Computed values

an isolated pair of neutral Zn and Tl atoms, lowest electronic state found, relative to the separate atoms by scalar-relativistic PBE0 (remark: not checked against measurements; lacks spin-orbit coupling, which matters here) => interaction energy ΔE$_{int}$ at 1.8 Å 6.333 eV, interaction energy ΔE$_{int}$ at 2 Å 2.545 eV, interaction energy ΔE$_{int}$ at 2.2 Å 0.852 eV, interaction energy ΔE$_{int}$ at 2.4 Å 0.106 eV, interaction energy ΔE$_{int}$ at 2.6 Å -0.197 eV
neutral Rb atom interacting with a neutral Pd atom in vacuum, lowest-lying state found, measured from the free-atom dissociation limit by scalar-relativistic ωB97M-V (remark: not checked against measurements) => interaction energy ΔE$_{int}$ at 0.3 Å 10240.7 eV, interaction energy ΔE$_{int}$ at 0.35 Å 6934.8 eV, interaction energy ΔE$_{int}$ at 0.4 Å 4930.1 eV, interaction energy ΔE$_{int}$ at 0.45 Å 3470.7 eV, interaction energy ΔE$_{int}$ at 0.5 Å 2492.3 eV, interaction energy ΔE$_{int}$ at 0.6 Å 1397.6 eV
an isolated pair of neutral Ne and Al atoms, lowest electronic state found, relative to the separate atoms by scalar-relativistic Hartree-Fock (remark: not checked against measurements) => interaction energy ΔE$_{int}$ at 0.9 Å 52.41 eV, interaction energy ΔE$_{int}$ at 1 Å 31.25 eV, interaction energy ΔE$_{int}$ at 1.1 Å 19.03 eV, interaction energy ΔE$_{int}$ at 1.2 Å 11.91 eV, interaction energy ΔE$_{int}$ at 1.3 Å 7.718 eV, interaction energy ΔE$_{int}$ at 1.4 Å 5.205 eV
neutral Ar atom interacting with a neutral In atom in vacuum, lowest-lying state found, measured from the free-atom dissociation limit by scalar-relativistic ωB97M-V (remark: not checked against measurements) => interaction energy ΔE$_{int}$ at 0.6 Å 940.2 eV, interaction energy ΔE$_{int}$ at 0.7 Å 556.7 eV, interaction energy ΔE$_{int}$ at 0.8 Å 337.1 eV, interaction energy ΔE$_{int}$ at 0.9 Å 214.0 eV, interaction energy ΔE$_{int}$ at 1 Å 141.8 eV, interaction energy ΔE$_{int}$ at 1.1 Å 96.79 eV
neutral K atom interacting with a neutral Tc atom in vacuum, lowest-lying state found, measured from the free-atom dissociation limit by scalar-relativistic ωB97M-V (remark: not checked against measurements) => interaction energy ΔE$_{int}$ at 1.2 Å 50.95 eV, interaction energy ΔE$_{int}$ at 1.3 Å 34.10 eV, interaction energy ΔE$_{int}$ at 1.4 Å 22.62 eV, interaction energy ΔE$_{int}$ at 1.5 Å 14.70 eV, interaction energy ΔE$_{int}$ at 1.6 Å 9.424 eV, interaction energy ΔE$_{int}$ at 1.8 Å 3.877 eV
neutral C atom interacting with a neutral Pd atom in vacuum, lowest-lying state found, measured from the free-atom dissociation limit by scalar-relativistic LDA (remark: not checked against measurements) => interaction energy ΔE$_{int}$ at 0.45 Å 766.2 eV, interaction energy ΔE$_{int}$ at 0.5 Å 570.9 eV, interaction energy ΔE$_{int}$ at 0.6 Å 322.5 eV, interaction energy ΔE$_{int}$ at 0.7 Å 176.9 eV, interaction energy ΔE$_{int}$ at 0.8 Å 96.29 eV, interaction energy ΔE$_{int}$ at 0.9 Å 52.03 eV
an isolated pair of neutral O and Pd atoms, lowest electronic state found, relative to the separate atoms by scalar-relativistic ωB97M-V (remark: not checked against measurements) => interaction energy ΔE$_{int}$ at 0.5 Å 740.9 eV, interaction energy ΔE$_{int}$ at 0.6 Å 399.4 eV, interaction energy ΔE$_{int}$ at 0.7 Å 220.0 eV, interaction energy ΔE$_{int}$ at 0.8 Å 125.8 eV, interaction energy ΔE$_{int}$ at 0.9 Å 73.87 eV, interaction energy ΔE$_{int}$ at 1 Å 43.49 eV
neutral Li atom interacting with a neutral B atom in vacuum, lowest-lying state found, measured from the free-atom dissociation limit by scalar-relativistic r2SCAN (remark: not checked against measurements) => interaction energy ΔE$_{int}$ at 0.05 Å 3294.3 eV, interaction energy ΔE$_{int}$ at 0.07 Å 2136.3 eV, interaction energy ΔE$_{int}$ at 0.1 Å 1313.6 eV, interaction energy ΔE$_{int}$ at 0.125 Å 953.8 eV, interaction energy ΔE$_{int}$ at 0.15 Å 726.0 eV, interaction energy ΔE$_{int}$ at 0.2 Å 457.1 eV
neutral Mg atom interacting with a neutral Bi atom in vacuum, lowest-lying state found, measured from the free-atom dissociation limit by scalar-relativistic LDA (remark: not checked against measurements) => interaction energy ΔE$_{int}$ at 0.25 Å 9401.1 eV, interaction energy ΔE$_{int}$ at 0.3 Å 6051.0 eV, interaction energy ΔE$_{int}$ at 0.35 Å 4093.4 eV, interaction energy ΔE$_{int}$ at 0.4 Å 2869.1 eV, interaction energy ΔE$_{int}$ at 0.45 Å 2055.5 eV, interaction energy ΔE$_{int}$ at 0.5 Å 1499.2 eV
neutral P atom interacting with a neutral Pb atom in vacuum, lowest-lying state found, measured from the free-atom dissociation limit by scalar-relativistic Hartree-Fock (remark: not checked against measurements; lacks spin-orbit coupling, which matters here) => interaction energy ΔE$_{int}$ at 1.6 Å 12.75 eV, interaction energy ΔE$_{int}$ at 1.8 Å 4.917 eV, interaction energy ΔE$_{int}$ at 2 Å 1.587 eV, interaction energy ΔE$_{int}$ at 2.2 Å 0.051 eV
neutral Li atom interacting with a neutral Ga atom in vacuum, lowest-lying state found, measured from the free-atom dissociation limit by scalar-relativistic CCSD(T) (remark: not checked against measurements) => interaction energy ΔE$_{int}$ at 1.3 Å 6.827 eV, interaction energy ΔE$_{int}$ at 1.4 Å 4.790 eV, interaction energy ΔE$_{int}$ at 1.5 Å 3.308 eV, interaction energy ΔE$_{int}$ at 1.6 Å 2.228 eV, interaction energy ΔE$_{int}$ at 1.8 Å 0.899 eV, interaction energy ΔE$_{int}$ at 2 Å 0.076 eV
neutral C atom interacting with a neutral Au atom in vacuum, lowest-lying state found, measured from the free-atom dissociation limit by scalar-relativistic CCSD(T) (remark: not checked against measurements) => interaction energy ΔE$_{int}$ at 0.5 Å 748.8 eV, interaction energy ΔE$_{int}$ at 0.6 Å 420.8 eV, interaction energy ΔE$_{int}$ at 0.7 Å 238.1 eV, interaction energy ΔE$_{int}$ at 0.8 Å 136.3 eV, interaction energy ΔE$_{int}$ at 0.9 Å 79.03 eV, interaction energy ΔE$_{int}$ at 1 Å 46.02 eV
neutral Mn atom interacting with a second neutral Mn atom in vacuum, lowest-lying state found, measured from the free-atom dissociation limit by scalar-relativistic LDA (remark: not checked against measurements) => interaction energy ΔE$_{int}$ at 0.5 Å 1066.3 eV, interaction energy ΔE$_{int}$ at 0.6 Å 530.9 eV, interaction energy ΔE$_{int}$ at 0.7 Å 280.2 eV, interaction energy ΔE$_{int}$ at 0.8 Å 155.9 eV, interaction energy ΔE$_{int}$ at 0.9 Å 88.02 eV, interaction energy ΔE$_{int}$ at 1 Å 48.45 eV
neutral B atom interacting with a neutral Ne atom in vacuum, lowest-lying state found, measured from the free-atom dissociation limit by scalar-relativistic MP2 (remark: not checked against measurements) => interaction energy ΔE$_{int}$ at 0.05 Å 10371.7 eV, interaction energy ΔE$_{int}$ at 0.07 Å 6650.6 eV, interaction energy ΔE$_{int}$ at 0.1 Å 3994.2 eV, interaction energy ΔE$_{int}$ at 0.125 Å 2816.4 eV, interaction energy ΔE$_{int}$ at 0.15 Å 2070.6 eV, interaction energy ΔE$_{int}$ at 0.2 Å 1223.2 eV
an isolated pair of neutral Ne and Ru atoms, lowest electronic state found, relative to the separate atoms by scalar-relativistic CCSD(T) (remark: not checked against measurements) => interaction energy ΔE$_{int}$ at 0.25 Å 5125.6 eV, interaction energy ΔE$_{int}$ at 0.3 Å 3335.0 eV, interaction energy ΔE$_{int}$ at 0.35 Å 2281.9 eV, interaction energy ΔE$_{int}$ at 0.4 Å 1629.7 eV, interaction energy ΔE$_{int}$ at 0.45 Å 1195.2 eV, interaction energy ΔE$_{int}$ at 0.5 Å 877.9 eV
neutral Ne atom interacting with a neutral Os atom in vacuum, lowest-lying state found, measured from the free-atom dissociation limit by scalar-relativistic Hartree-Fock (remark: not checked against measurements; lacks spin-orbit coupling, which matters here) => interaction energy ΔE$_{int}$ at 0.9 Å 130.9 eV, interaction energy ΔE$_{int}$ at 1 Å 84.42 eV, interaction energy ΔE$_{int}$ at 1.1 Å 54.54 eV, interaction energy ΔE$_{int}$ at 1.2 Å 35.43 eV, interaction energy ΔE$_{int}$ at 1.3 Å 23.35 eV, interaction energy ΔE$_{int}$ at 1.4 Å 15.84 eV
neutral Nb atom interacting with a neutral Au atom in vacuum, lowest-lying state found, measured from the free-atom dissociation limit by scalar-relativistic MP2 (remark: not checked against measurements) => interaction energy ΔE$_{int}$ at 1.3 Å 62.72 eV, interaction energy ΔE$_{int}$ at 1.4 Å 39.36 eV, interaction energy ΔE$_{int}$ at 1.5 Å 24.33 eV, interaction energy ΔE$_{int}$ at 1.6 Å 14.61 eV, interaction energy ΔE$_{int}$ at 1.8 Å 4.240 eV, interaction energy ΔE$_{int}$ at 2 Å -0.364 eV
an isolated pair of neutral Cl and Sb atoms, lowest electronic state found, relative to the separate atoms by scalar-relativistic ωB97M-V (remark: not checked against measurements) => interaction energy ΔE$_{int}$ at 0.6 Å 933.2 eV, interaction energy ΔE$_{int}$ at 0.7 Å 556.2 eV, interaction energy ΔE$_{int}$ at 0.8 Å 341.3 eV, interaction energy ΔE$_{int}$ at 0.9 Å 219.3 eV, interaction energy ΔE$_{int}$ at 1 Å 146.0 eV, interaction energy ΔE$_{int}$ at 1.1 Å 98.90 eV
neutral Fe atom interacting with a neutral Os atom in vacuum, lowest-lying state found, measured from the free-atom dissociation limit by scalar-relativistic ωB97M-V (remark: not checked against measurements; lacks spin-orbit coupling, which matters here) => interaction energy ΔE$_{int}$ at 1.6 Å 4.716 eV, interaction energy ΔE$_{int}$ at 1.8 Å 1.139 eV, interaction energy ΔE$_{int}$ at 2 Å -0.307 eV
neutral Si atom interacting with a neutral Sc atom in vacuum, lowest-lying state found, measured from the free-atom dissociation limit by scalar-relativistic r2SCAN (remark: not checked against measurements) => interaction energy ΔE$_{int}$ at 1 Å 74.76 eV, interaction energy ΔE$_{int}$ at 1.1 Å 47.12 eV, interaction energy ΔE$_{int}$ at 1.2 Å 29.51 eV, interaction energy ΔE$_{int}$ at 1.3 Å 18.52 eV, interaction energy ΔE$_{int}$ at 1.4 Å 11.59 eV, interaction energy ΔE$_{int}$ at 1.5 Å 7.090 eV
neutral Ar atom interacting with a neutral Hg atom in vacuum, lowest-lying state found, measured from the free-atom dissociation limit by scalar-relativistic Hartree-Fock (remark: not checked against measurements) => interaction energy ΔE$_{int}$ at 3.5 Å 0.096 eV
neutral O atom interacting with a neutral Lu atom in vacuum, lowest-lying state found, measured from the free-atom dissociation limit by scalar-relativistic LDA (remark: not checked against measurements) => interaction energy ΔE$_{int}$ at 0.2 Å 8983.5 eV, interaction energy ΔE$_{int}$ at 0.25 Å 5469.5 eV, interaction energy ΔE$_{int}$ at 0.3 Å 3547.0 eV, interaction energy ΔE$_{int}$ at 0.35 Å 2369.0 eV, interaction energy ΔE$_{int}$ at 0.4 Å 1623.7 eV, interaction energy ΔE$_{int}$ at 0.45 Å 1144.6 eV
an isolated pair of neutral Al and Sn atoms, lowest electronic state found, relative to the separate atoms by scalar-relativistic MP2 (remark: not checked against measurements; the basis may hold a barely bound electron too tightly) => interaction energy ΔE$_{int}$ at 0.4 Å 2316.4 eV
neutral Li atom interacting with a neutral Cr atom in vacuum, lowest-lying state found, measured from the free-atom dissociation limit by scalar-relativistic MP2 (remark: not checked against measurements) => interaction energy ΔE$_{int}$ at 0.7 Å 68.58 eV, interaction energy ΔE$_{int}$ at 0.8 Å 42.73 eV, interaction energy ΔE$_{int}$ at 0.9 Å 26.94 eV, interaction energy ΔE$_{int}$ at 1 Å 17.59 eV, interaction energy ΔE$_{int}$ at 1.1 Å 12.23 eV, interaction energy ΔE$_{int}$ at 1.2 Å 8.746 eV
neutral Al atom interacting with a neutral Y atom in vacuum, lowest-lying state found, measured from the free-atom dissociation limit by scalar-relativistic Hartree-Fock (remark: not checked against measurements) => interaction energy ΔE$_{int}$ at 1.8 Å 6.559 eV, interaction energy ΔE$_{int}$ at 2 Å 3.133 eV, interaction energy ΔE$_{int}$ at 2.2 Å 1.132 eV, interaction energy ΔE$_{int}$ at 2.4 Å 0.102 eV
an isolated pair of neutral Mn and Pd atoms, lowest electronic state found, relative to the separate atoms by scalar-relativistic r2SCAN (remark: not checked against measurements) => interaction energy ΔE$_{int}$ at 0.6 Å 1010.0 eV, interaction energy ΔE$_{int}$ at 0.7 Å 551.2 eV, interaction energy ΔE$_{int}$ at 0.8 Å 315.6 eV, interaction energy ΔE$_{int}$ at 0.9 Å 188.4 eV, interaction energy ΔE$_{int}$ at 1 Å 115.5 eV, interaction energy ΔE$_{int}$ at 1.1 Å 71.27 eV
neutral Ag atom interacting with a neutral Au atom in vacuum, lowest-lying state found, measured from the free-atom dissociation limit by scalar-relativistic Hartree-Fock (remark: not checked against measurements) => interaction energy ΔE$_{int}$ at 0.9 Å 467.7 eV, interaction energy ΔE$_{int}$ at 1 Å 297.9 eV, interaction energy ΔE$_{int}$ at 1.1 Å 193.4 eV, interaction energy ΔE$_{int}$ at 1.2 Å 127.1 eV, interaction energy ΔE$_{int}$ at 1.3 Å 84.35 eV, interaction energy ΔE$_{int}$ at 1.4 Å 56.45 eV
neutral Zn atom interacting with a neutral Xe atom in vacuum, lowest-lying state found, measured from the free-atom dissociation limit by scalar-relativistic PBE0 (remark: not checked against measurements) => interaction energy ΔE$_{int}$ at 0.7 Å 767.7 eV, interaction energy ΔE$_{int}$ at 0.8 Å 466.2 eV, interaction energy ΔE$_{int}$ at 0.9 Å 284.8 eV, interaction energy ΔE$_{int}$ at 1 Å 177.6 eV, interaction energy ΔE$_{int}$ at 1.1 Å 114.1 eV, interaction energy ΔE$_{int}$ at 1.2 Å 75.59 eV
neutral H atom interacting with a neutral Se atom in vacuum, lowest-lying state found, measured from the free-atom dissociation limit by scalar-relativistic r2SCAN (remark: not checked against measurements) => interaction energy ΔE$_{int}$ at 0.05 Å 6614.8 eV, interaction energy ΔE$_{int}$ at 0.07 Å 4147.8 eV, interaction energy ΔE$_{int}$ at 0.1 Å 2435.9 eV, interaction energy ΔE$_{int}$ at 0.125 Å 1702.1 eV, interaction energy ΔE$_{int}$ at 0.15 Å 1241.7 eV, interaction energy ΔE$_{int}$ at 0.2 Å 712.4 eV
neutral As atom interacting with a neutral Y atom in vacuum, lowest-lying state found, measured from the free-atom dissociation limit by scalar-relativistic Hartree-Fock (remark: not checked against measurements) => interaction energy ΔE$_{int}$ at 1.3 Å 50.33 eV, interaction energy ΔE$_{int}$ at 1.4 Å 34.41 eV, interaction energy ΔE$_{int}$ at 1.5 Å 23.27 eV, interaction energy ΔE$_{int}$ at 1.6 Å 15.61 eV, interaction energy ΔE$_{int}$ at 1.8 Å 6.643 eV, interaction energy ΔE$_{int}$ at 2 Å 2.218 eV
an isolated pair of neutral Co and As atoms, lowest electronic state found, relative to the separate atoms by scalar-relativistic MP2 (remark: not checked against measurements; less sure, as one determinant describes the pair poorly) => interaction energy ΔE$_{int}$ at 1 Å 95.29 eV
neutral Ca atom interacting with a neutral Zr atom in vacuum, lowest-lying state found, measured from the free-atom dissociation limit by scalar-relativistic r2SCAN (remark: not checked against measurements) => interaction energy ΔE$_{int}$ at 0.6 Å 828.9 eV, interaction energy ΔE$_{int}$ at 0.7 Å 509.6 eV, interaction energy ΔE$_{int}$ at 0.8 Å 319.9 eV, interaction energy ΔE$_{int}$ at 0.9 Å 200.7 eV